{"compound": "Ti₂VSi₂", "space_group": "P4/mbm", "method": "DFT-PBEsol", "remark": "without LO-TO splitting", "highest phonon wavenumber at q = 0 (without LO–TO splitting) [cm-1]": 484}
{"compound": "Na₂TiTeO₆", "space_group": "R3̄", "method": "CAM-B3LYP+SOC", "frequency of the lowest Γ-point optical mode (negative values denote imaginary frequencies) [cm-1]": 74.18}